Task: estimate the r2SCAN on r2SCAN+rVV10 geometries result for a surface Ir atom (bonded to 9 Ir, and to Co of the adsorbate; level with the adsorbate-free surface's top heavy atom) beside the adsorbed product of the step CoCp(CO)2 → Co(C5H5)(CO)* + CO* on bare Ir(111) (coverage 0.98 per nm²) (remark: the product may have lower forms).
Answer: net Bader charge of the iridium atom in the ground state -0.12 e and q_Bader(Ir) with the core hole (hole charge included) -0.28 e

Q: What does r2SCAN meta-GGA give for iridium interstitial in amorphous Cu50Ta50 (relaxed from the largest voids, mean over sites) (remark: a learned potential made the glass)?
A: The Ir Bader charge at the local minimum is -1.36 e, the volume of the Bader basin of Ir at its resting site is 19.9 Å³, the magnetic moment on Ir at its relaxed site is 0.0 μ_B and the shortest interatomic distance from Ir after relaxation is 2.50 Å.

Q: What does r2SCAN+rVV10 give for Ir adatom on a free-standing 1T-PtSe2 monolayer containing a single top-layer Se vacancy (where it lands from below)?
A: The Bader effective charge of Ir, positive for electron loss is 0.05 e and the minimum Ir–Se distance is 2.43 Å.

Task: estimate the r2SCAN meta-GGA result for Ir on Rh's site at the coherent twin boundary on (111) in rhodium (Fm-3m).
Answer: net atomic charge of Ir from Bader analysis, site nearest the fault plane -0.17 e, nearest-neighbor distance of Ir on the site nearest the fault plane 2.685 Å, QTAIM charge of Ir at a site remote from the fault -0.15 e, shortest bond length of Ir in the bulk-like region away from the fault 2.684 Å and relaxation volume far from the fault 0.4 Å³

Task: estimate the r2SCAN+rVV10 result for Ir adatom on free-standing h-BN monolayer containing a four-atom nanopore (one N and its three nearest neighbours) with O in place of its 6 rim atoms (where it lands).
Answer: Bader effective charge of Ir, positive for electron loss -0.01 e, m_Hirshfeld(Ir) 2.83 μ_B, total magnetisation 3 μ_B and minimum Ir–O distance 2.47 Å

Task: estimate the r2SCAN meta-GGA result for iridium interstitial in methylated silica glass (SiCOH) with two methyls per three silicon atoms (charge +2, mean over cells' lowest sites) (remark: the glass is a bond-switching model).
Answer: Bader effective charge of Ir, positive for electron loss 0.78 e and total magnetisation 1 μ_B

Task: estimate the r2SCAN meta-GGA result for iridium interstitial in amorphous SiO2 (charge +3, mean over cells' lowest sites) (remark: a learned potential made the glass).
Answer: Bader effective charge of Ir, positive for electron loss 1.46 e and total magnetisation 1 μ_B

Q: What does r2SCAN meta-GGA give for the point defect Ir_Sc in scandium trialuminide (Pm-3m)?
A: The QTAIM atomic charge q(Ir) is -3.75 e, the atomic magnetic moment of iridium is 0.0 μ_B, the relaxation volume is -2.4 Å³ and the minimum Ir-Al distance is 2.47 Å.